First-principles data

Task: estimate the r2SCAN+rVV10 result for AlZn₁₂MgLiGeF₃₂(110) [P1].
Answer: specific surface energy 0.71 J m⁻²

Q: What does r2SCAN meta-GGA give for the (001) surface of TaAgAl [Cmme]?
A: The specific surface energy is 0.89 J m⁻².

Task: estimate the r2SCAN meta-GGA result for the (100) surface of CaFe4P2 [P42/mnm].
Answer: specific surface energy 1.69 J m⁻²

Q: What does r2SCAN meta-GGA give for spinel In₅CuS₈(310) (remark: perhaps lowered by a distortion)?
A: The specific surface energy is 0.46 J m⁻².

Q: What does r2SCAN+rVV10 give for the (105) surface of Tl5Bi3O [I4/mcm]?
A: The specific surface energy is 0.33 J m⁻².

Q: What does r2SCAN meta-GGA give for PbBaO₂(221̄) [C2/c]?
A: The specific surface energy is 0.35 J m⁻².

Task: estimate the r2SCAN+rVV10 result for Al₅Li₃Te₈(11̄0) [P1].
Answer: specific surface energy 0.42 J m⁻²

Q: What does r2SCAN meta-GGA give for Ge₂TeSe(101̄4) [R3m]?
A: The specific surface energy is 0.23 J m⁻².

Q: What does r2SCAN meta-GGA give for Re₃W₃V₂Zr₄(011̄2) [R3̄m]?
A: The specific surface energy is 3.17 J m⁻².

Task: estimate the r2SCAN meta-GGA result for the (10-1) surface of Na2TbAu2Te4 [C2/m].
Answer: specific surface energy 0.27 J m⁻²

Q: What does r2SCAN meta-GGA give for MgBaO₂(101̄2) [P3₁21]?
A: The specific surface energy is 1.00 J m⁻².

Task: estimate the r2SCAN+rVV10 result for the (01-18) surface of gamma-InSe [R3m] (remark: may be polar).
Answer: specific surface energy 0.54 J m⁻²